{"formula": "CHC adsorbed on Ru(0001) already carrying 3.9 O adatoms per square nanometre", "case": "1.02 nm² cell", "xc": "rev-vdW-DF2", "shortest bond from adsorbate C to surface Ru [Å]": 1.96, "C-C bond length within the adsorbate [Å]": 1.38, "C-H bond length within the adsorbate [Å]": 1.09}